Computed values

(101) BaAl2Ge2 surface in I4/mmm, slab thickness = 4.0 Å by LDA (remark: doubtful: it includes the strain energy of another functional's geometry) -> E_surf 0.95 J/m2
(010) Ge3Se4 surface in C2/m, slab thickness = 9.3 Å by PBEsol -> E_surf 0.41 J/m2